First-principles data

compound; space group; case; theory; remark; result
MgGa2(0001) slab; P6_3/mmc, no. 194; film thickness 6.8 Å; HISS; doubtful: the cells may differ in a second way, such as a distortion that only some of them made, so their differences needn't come from the stated change; work function 3.78 eV
Ca3VN3(0 0 1) slab; Cmcm, no. 63; film thickness 5.0 Å; r2SCAN+D3(BJ); -; ionization potential 2.98 eV
Ni8SnAs2(1 0 0) slab; P-1, no. 2; film thickness 4.1 Å; r²SCAN; -; surface energy 1.47 J/m2
ordered Cd0.4Hg0.4Zn0.2S(0 1 0) slab; Cm, no. 8; film thickness 8.1 Å; optB88-vdW; -; ionization potential 5.89 eV